Crystal, Method, Remark, Nearest-neighbor Ta-Ta distance (shortest) [Å]
Σ9 (110) twist grain boundary in bcc Ta, DFT-r2SCAN, may include another fault beside the boundary, 2.80